First-principles data

* Si/amorphous Ga0.9Al0.1O0.91N0.39 interface: r2SCAN (remark: a learned potential made the glass; this method failed its lab check) insulator density 4.763 g/cm³, insulator's optical permittivity 3.871
* MoTe2 monolayer/amorphous Si0.9Ga0.1O1.67N0.19 interface: r2SCAN (remark: a learned potential made the glass; this method failed its lab check) insulator density 2.428 g/cm³, insulator's optical permittivity 2.313
* GaN/amorphous Ca2Sm2O5 interface: r2SCAN (remark: a learned potential made the glass) insulator density 5.015 g/cm³, insulator's optical permittivity 3.541
* InP/amorphous Hf0.7Al0.3O1.35N0.34 interface: r2SCAN (remark: a learned potential made the glass; this method failed its lab check) insulator density 7.747 g/cm³, insulator's optical permittivity 4.285